Calculations on an H atom (of a hydroxyl; nearest O at 0.979 and 1.92 Å; its O has Zn at 1.94 Å (which has 4 O), Zn at 2.07 Å (3 O), Ga at 2.34 Å (5 O)) at interstitial H (charge -1; as a hydroxyl; nearest metals Zn at 2.4 Å, Zn at 2.5 Å, Ga at 2.8 Å, Ga at 2.9 Å and Zn at 2.9 Å) in a-In–Ga–Zn–O with cation ratio In:Ga:Zn = 1:3:6 with DFT (r2SCAN) (remark: such values missed their lab check, which had only other elements; a learned potential made the glass; it may ionize in a larger cell; metals trap two of the electrons, and in HSE06 such forms are almost never as stable as charge +1) yield a quadrupolar coupling C_Q(²H) of 0.254 MHz and an asymmetry parameter of the nuclear quadrupole interaction of 0.05.

Calculations on a C atom (bonded to 3 H and C; one of 2 alike) of gaseous isobutene (isolated molecule) with RPBE ΔSCF on r²SCAN+rVV10 geometries yield a C 1s BE (vs. E_vac, one-point calibration to experiment) of 290.65 eV and a C 1s XPS peak shift in binding energy, referenced to C with 4 bonded H neighbours in CH4 vapour of -0.19 eV.